DFT results

an extra He atom in amorphous Ti42Si8N50, in one cell, at the most stable site, with nearby atoms Ti 2.34, N 2.52, N 2.80 Å away, without zero-point energy
functional: PBEsol on rescaled r²SCAN geometries
remark: not checked against measurements; a cell of the glass isn't fully settled; a most stable site has a host atom moved to another place, and a lower one may have been missed; a learned potential made the glass
incorporation energy at the most stable site per atom, relative to He gas: 0.26 eV

single F atom inserted into amorphous Ti₃₅Al₁₅N₅₀, in one cell, at the most stable site, with nearby atoms Al 1.77, Ti 2.05, Al 2.61 Å away, without zero-point energy
functional: r²SCAN
remark: not checked against measurements; a most stable site has a host atom moved to another place, and a lower one may have been missed; a learned potential made the glass
solution energy E_sol at the lowest-energy site (per atom, referenced to F₂ gas): -5.66 eV